Task: estimate the r²SCAN+rVV10 result for Ti-doped Pbcn Hf0.5Zr0.5O2 (37.5 cat.% Ti) (stress-free, one quasi-random Ti12Hf10Zr10O64 cell) (remark: not checked against measurements).
Answer: relative energy (monoclinic phase = 0) 33.8 meV per formula unit

Q: What does DFT (LDA) give for antipolar orthorhombic (Pbca) HfO2 with Sn on 37.5% of the cation sites (stress-free, one quasi-random Hf20Sn12O64 cell) (remark: not checked against measurements; the monoclinic phase is strongly distorted)?
A: The relative energy (monoclinic phase = 0) is 24.8 meV per formula unit.

Task: estimate the HSE06 on r²SCAN+rVV10 geometries result for Sn-doped Pbcn ZrO2 (37.5 cat.% Sn) (stress-free, one quasi-random Zr20Sn12O64 cell) (remark: not checked against measurements; the monoclinic phase is strongly distorted).
Answer: relative energy (monoclinic phase = 0) -16.5 meV per formula unit

Task: estimate the DFT-r2SCAN result for Ga/Nb-codoped ZrO2 in the antipolar Pbca phase, 12.5 cation% Ga and 12.5 cation% Nb (stress-free, one quasi-random Zr24Ga4Nb4O64 cell) (remark: not checked against measurements).
Answer: relative energy (monoclinic phase = 0) 76.7 meV per formula unit